Calculated properties

CdZnO2 (space group P3m1)
functional: PET-OMAD-S (machine-learned potential)
C44: 20.51 GPa
VRH Poisson's ratio: 0.394
polycrystalline longitudinal sound velocity: 4.907 km/s
transverse wave speed cT in a polycrystalline solid: 2.054 km/s
Debye temperature derived from elastic moduli: 288.0 K